Simulation summary

InAgF4 (Cmmm, No. 65) by r2SCAN (remark: has imaginary modes) -> ωLO,max 572 cm^-1
Mn4Sm8Ba5O21 (I4/m, No. 87) by r2SCAN+U -> phonon free energy Fph(50 K) 48 meV atom⁻¹, phonon free energy Fph(100 K) 45 meV atom⁻¹, phonon free energy Fph(200 K) 32 meV atom⁻¹, phonon free energy Fph(298 K) 9 meV atom⁻¹, phonon free energy Fph(600 K) -100 meV atom⁻¹, phonon free energy Fph(1000 K) -303 meV atom⁻¹